Simulation summary

formula; symmetry; case; theory; remark; result
*Mo(HCl)NCl3 → *MoNCl3 + *HCl on β-Mo2N(001) (Mo/N-terminated); -; -; RPBE//rev-vdW-DF2; only an estimate, as no saddle converged; forward activation barrier from the adsorbed reactant 0.02 eV
amorphous mixed oxide of indium, gallium and zinc in the atomic proportions 1:3:2; -; "O atom (neighbours Ga at 1.85 Å (which has 4 O), Ga at 1.86 Å (4 O), In at 2.30 Å (6 O); 2.38 Å from the defect) at an O vacancy (charge 0; the missing O was bonded to 1 In and 3 Ga; nearest metals Ga at 1.4 Å, Ga at 1.5 Å, Ga at 2.4 Å, In at 2.4 Å and Ga at 3.2 Å), smeared by 1 eV, energy axis anchored to the peak position measured for ZnO"; r2SCAN with a full core hole; "not checked against measurements; a learned potential made the glass"; "peak absorption cross section at the oxygen K edge (1st peak out of 4) 1.17 Mb; σ_abs at O K-edge peak 2 of 4 1.01 Mb; photoabsorption cross-section σ at the 3rd of 4 O K-edge peaks 0.69 Mb; oxygen K-edge X-ray absorption cross section at peak 4 of 4 0.38 Mb"
gas-phase reaction Ga(NEt2)3 + H2O → Ga(NEt2)2(OH) + HNEt2; -; -; ωB97M-V//PBE0-D3(BJ); "not checked against measurements; the saddle lies below the separated products; the reactants first form a complex; the barrier from the reactants' complex may be much higher"; "enthalpy of activation, ΔH‡, at T = 298 K for a single step, with separated reactants as the zero of enthalpy -27.2 kJ/mol; single-step activation free energy from separated reactants at 298 K and 1 bar 23 kJ/mol; single-step activation free energy from separated reactants at 500 K and 1 bar 56 kJ/mol; single-step activation free energy from separated reactants at 700 K and 1 bar 89 kJ/mol"
gaseous GeH2(NHMe2)⁺; -; doublet, cation of: (dimethylamine)dihydridogermanium; ωB97X-D3(BJ); -; "Ge Hirshfeld charge 0.44 e; Hirshfeld charge per terminal H on the central Ge atom -0.01 e; Hirshfeld charge on the dimethylamine ligand 0.57 e; Ge Hirshfeld spin population 0.78; Hirshfeld spin population ρ_spin of each single-atom H substituent on the central Ge 0.07; Hirshfeld spin population on the dimethylamine ligand 0.08"
silicon carbide; F-43m; P_Si at the (110) APB, after a lateral shift from the ideal structure, charge state +1; r2SCAN; -; "nearest-neighbor distance of P on the site nearest the fault plane 1.809 angstrom; shortest interatomic distance to P at a site far from the fault 1.823 angstrom"
cyclo[CCCH(O)CHCH] surface species on ruthenium (10-15); -; -; rev-vdW-DF2; -; "minimum bond length from adsorbed-species oxygen to surface ruthenium 2.02 angstrom; minimum bond length from adsorbed-species carbon to surface ruthenium 2.01 angstrom; O-C bond length of the adsorbed species 1.44 angstrom; longest C–H bond in the adsorbed species 1.11 angstrom; longest C–C bond in the adsorbed species 1.54 angstrom"
hydroxylated m-ZrO2(-111) at a bridging OH coverage of 4.5 nm⁻²; -; "N atom (in C4H13N2OZr; bonded to 2 C and Zr, and to Zr of the surface) of the adsorbed product of the step O-Zr(NMe2)3* + H2O → O-Zr(NMe2)2(OH)* + HNMe2 (earlier: Zr(NMe2)4 binds at O-H and loses NMe2 as HNMe2), coverage 0.75 × 10¹⁴ cm⁻²"; r2SCAN+rVV10; the product may have lower forms; "shortest N–C bond length 1.46 angstrom; distance from N to its farthest bonded C neighbor 1.47 angstrom; bond length d(N-Zr) 2.19 angstrom; nitrogen–zirconium bond distance to the surface 2.43 angstrom; height above the topmost non-hydrogen atom of the adsorbate-free surface 0.9 angstrom"
gas-phase reaction MgEt2 + H2O → MgEt(OH) + C2H6; -; -; PBE0-D3(BJ); not checked against measurements; "reaction enthalpy at 298 K -147.0 kJ/mol; reaction entropy change at 298 K, 1 bar 10 J/(mol K)"